DFT results

Ag2Al2STeSe2 in C2 was studied in LDA (remark: doubtful: it includes the strain energy of another functional's geometry), where its energy of mixing ΔE$_{mix}$ (reference states: Ag$_{2}$Al$_{2}$STe$_{3}$ and Ag$_{2}$Al$_{2}$SSe$_{3}$, both in space group C2) equals 5.391 meV per atom.